Computed values

Crystal, Symmetry, System, Functional, Result
tetragonal Ca2NiAgC, #123, "V(Ag)^{0} defect, relative to the pure elements, supercell of 30 atoms", DFT-r2SCAN, formation energy 0.4 eV
MnAg3Se4, I-42m, "(100) surface, 5.8 Å film", DFT-r2SCAN, workfunction 5.4 eV